Computed values

According to PBEsol on r²SCAN geometries, Pd on Ir's site in amorphous Ir45Ta55 (mean over sites) (remark: not checked against measurements; a learned potential made the glass; only 2 sites gave a value; sites were chosen for an easy hop of the host's atom) has a binding energy to a neighbouring Ir vacancy (positive if they attract) of -0.01 eV and a barrier to hop into a neighbouring Ir vacancy of 0.95 eV.

According to transition-state theory on r²SCAN+rVV10, the reaction Si-H* + SbCl3 → Si-SbCl2* + HCl (ligand exchange on a hydrogen-ended surface) on Si(100)-(2×1), with one H on each dimer atom (1.18 nm² cell) (remark: not checked against measurements; a lower path may exist) has a log10 of the rate constant of crossing the barrier in s⁻¹ (from the adsorbed state, 300 °C) of -2.5 and a log10 of the rate constant of crossing the barrier in s⁻¹ (from the adsorbed state, 400 °C) of -0.2.